- Sc2CO (P-6m2): PBEsol DOS near E<sub>F</sub> (about ±0.2 eV) 0.078 states/eV per atom
- ZrTi2N3 (P-3m1): r2SCAN DOS near E<sub>F</sub> (about ±0.2 eV) 0.359 states/eV per atom